Computed values

r²SCAN-D4//ωB97X-D3(BJ) run on the gas-phase ion-pair formation e⁻ + CH4 → CH3⁺ + H⁻ + e⁻ (remark: not checked against measurements) finished: thermochemical threshold energy at 0 K = 13.73 eV
HSE06 at r²SCAN's lattice run on wurtzite ZnO (space group P63mc), S on O's site next to interstitial H, charge +1, Cs symmetry, local vibrational mode: the 2nd highest of 4 found about its light atoms, a bend or wag of H across its bond to O (remark: further local modes may be missing) finished: harmonic wavenumber = 907 cm-1
ωB97X-D3(BJ) run on gaseous GeOCl2⁺, doublet, cation of: dichlorooxogermanium finished: Hirshfeld charge on the Ge atom = 0.77 e, Hirshfeld charge on the O atom = -0.04 e, Hirshfeld charge on each Cl atom = 0.13 e, Hirshfeld spin population on the Ge atom = 0.04, Hirshfeld spin population on the O atom = 0.94, Hirshfeld spin population on each Cl atom = 0.01
rev-vdW-DF2 run on reaction MoO2Br2(g) + 5 SiH3N(CH3)2(g) → MoSi2(s) + 5 CH3NCH2(g) + SiBr2(g) + 2 SiO(g) + 10 H2(g) (remark: this method missed its lab check, putting depositions too far uphill) finished: electronic reaction energy = 8.64 eV, reaction free energy with each gas at 1 bar (200 °C) = 0.14 eV, reaction free energy with each gas at 1 bar (300 °C) = -1.36 eV, reaction free energy with each gas at 1 bar (400 °C) = -2.88 eV
HSE06 run on Ca-Ge co-doped wurtzite AlN with 25% Ca and 25% Ge on the cation sites, no applied stress, one SQS realization with cell contents Al24Ca12Ge12N48, uniformly poled (one domain) (remark: not checked against measurements) finished: piezoelectric constant e33 = 1.33 C/m², piezoelectric constant e31 = -0.51 C/m², piezoelectric constant e15 = -0.27 C/m², piezoelectric constant e31,f of a clamped film = -1.04 C/m²
HSE06 run on H interstitial near the nitrided SiO2/4H-SiC interface on the polar (0001) and (000-1) faces, 4.9 Å into the 4H-SiC from interface 1, the Si face, (0001), of 4H-SiC against nitrided SiO2, bonded to 1 C + 1 Si at charge +1, bonded to 2 Si at charge -1 (remark: one site in one model; a metastable level; its depth differs with its charge; this method missed its lab check) finished: transition level above valence band of 4H-SiC (0/-1) = 1.17 eV, transition level below conduction band of 4H-SiC (0/-1) = 1.96 eV, transition level above valence band of amorphous SiO2 (0/-1) = 3.68 eV, transition level below conduction band of amorphous SiO2 (0/-1) = 3.80 eV
HSE06 run on (Ga, Ta) co-doped monoclinic ZrO2 (P21/c) with 3.12% Ga and 3.12% Ta on the cation sites, zero stress, one Zr30GaTaO64 special quasirandom structure (SQS) (remark: not checked against measurements) finished: theoretical band gap (counting any defect levels) = 5.2 eV
ωB97X-D3(BJ) run on the transition state of the gas-phase ligand exchange Nb(CH3O)5 + SiH2Cl2 → Nb(CH3O)4Cl + SiH2ClOCH3, singlet path, step 1 of 2 finished: Nb-O distance (bond that the reaction breaks) = 1.98 Å, Nb-O Mayer bond order (bond that the reaction breaks) = 0.71, Si-Cl distance (bond that the reaction breaks) = 2.06 Å, Si-Cl Mayer bond order (bond that the reaction breaks) = 1.06, Nb-Cl distance (bond that the reaction forms) = 3.30 Å, Nb-Cl Mayer bond order (bond that the reaction forms) = 0.14
DD-r²SCAN run on monoclinic HfO2 (space group P21/c), W on Hf's site, net spin 0 μB at charge +2 and 1 μB at charge +1 (remark: such barriers missed their lab check, and real ones can be far lower) finished: classical capture barrier from the configuration-coordinate curves (electron capture at charge +2) = 1.58 eV, Marcus capture barrier (electron capture at charge +2) = 1.62 eV
r²SCAN on r²SCAN+rVV10 geometries run on sp²-bonded amorphous BN, one HF molecule, deepest energy well in a single cell, centered 2.72 Å from the closest atom of the undisturbed matrix, with a closest contact of 1.74 Å between H and N (remark: not checked against measurements; the glass is a bond-switching model; for the intact gas, which may also react with the glass) finished: solution energy (from the free gas, negative if bound) = -0.61 eV
PBEsol run on perovskite SrTiO3 with 2 Sr replaced by La and 2 Ti by Ga in a supercell of 8 formula units, Cm (No. 8), single SQS cell at zero stress, a ≤ b ≤ c in the pseudocubic setting (remark: the same calculation in r2SCAN+rVV10 missed its lab check; functionals disagree on whether it's polar; the cell is polar, so this may be a frozen ferroelectric's response; omits the quantum motion that keeps real SrTiO3 non-polar) finished: soft-mode frequency along a = 59 cm-1, soft-mode frequency along b = 27 cm-1, soft-mode frequency along c = 27 cm-1, soft-mode share of the ionic permittivity along a = 0.82, soft-mode share of the ionic permittivity along b = 0.18, soft-mode share of the ionic permittivity along c = 0.18
r²SCAN+rVV10 run on bare Cu(111) slab, reaction MoO2Br2 → MoO2Br* + Br*, A = 0.88 nm² per cell (remark: a structure isn't fully relaxed; an unconfirmed saddle) finished: lower bound on the transition state's imaginary frequency = 21 cm-1